When the (10-10) surface of Zr5InPb3 (space group P63/mcm) is calculated with r2SCAN (remark: on (10−10), with the saddle 0.26 eV below the gas), the r2SCAN NH3(g) dissociative chemisorption barrier is 0.00 eV. When TaS (space group P63/mmc) is calculated with r2SCAN+rVV10, the incompressibility is 215 GPa. We ran r2SCAN on a (001)-oriented La2WN3 surface (space group C2/m) and found that its surface energy per unit area is 1.28 J m-2. When the (010) surface of Zr3AlC (space group Cmcm) (slab: large) is calculated with the study of adsorption in BEEF-vdW (on RPBE's structures), the BEEF-vdW ensemble standard deviation of the N2 adsorption energy is 0.48 eV. When Mg16Zn7BeSe16S8 (space group Pm) is calculated with r2SCANh, the calculated fundamental gap including spin–orbit effects is 3.72 eV, the volumetric mass density is 3.49 g/cm3 and the energy relative to the most stable decomposition products is 35 meV per atom. We ran RPBE on MgPt2Ge (space group P63/mmc) (slab: large) and found that its RPBE-calculated hydrogen adsorption energy ΔE_H* is -0.30 eV. When FeSi2 (β, Cmce) is measured, the ionisation energy is 4.71 eV (n-type epitaxial film, photoelectron threshold). When a (110)-oriented FeSi2 surface (space group Cmce) is calculated with HSE06, as a correction to r2SCAN+rVV10, the HSE06 depth of the valence band maximum below the vacuum level is 5.10 eV and the electron affinity χ calculated with HSE06 is 3.48 eV. We ran r2SCAN+rVV10 on BaCa2(AsO4)2 (space group C2/c) (NM calculation) and found that its calculated lowest direct bandgap is 4.68 eV.